PtNi3Al6 (space group P3m1), (11-20) surface, 6.1 Å film | SG4 (remark: doubtful: it includes the strain energy of another functional's geometry) | E_surf: 1.9 J/m2
Co₂GaGe (space group Fm3̄m), (110)-oriented surface, 8.1 Å film | r2SCAN (remark: doubtful: it includes the strain energy of another functional's geometry) | E_surf: 1.2 J/m2
SiO₂ (space group P1̄), Mg_Si center (site 2 of 2), 1 in 12 | PET-OMat-S (machine-learned potential) | energy of substitution: 6.3 eV
K₂CuCoH₆ (space group P3̄m1) | PBEsol (remark: doubtful) | m_h* (harmonic average over directions): 1.818 m0
V (space group Im3̄m), Co_V center, 6.25% Co | HISS | near-Fermi-level density of states (DOS, window half-width ≈ 0.4 eV): 1.018 states/eV per atom
PuSb₂ (space group Cmce), (110)-oriented surface, 8.6 Å film | PBEsol+SOC | E_surf: 0.7 J/m2
LaSc₂Ga₂ (space group I4/mmm), (100)-oriented surface, 6.6 Å film | rMS-RPBEl (remark: doubtful: it includes the strain energy of another functional's geometry) | E_surf: 1.2 J/m2
Sn₃Ge₂ (space group Imma) | SOGGA | cell volume per atom: 29 Å3/atom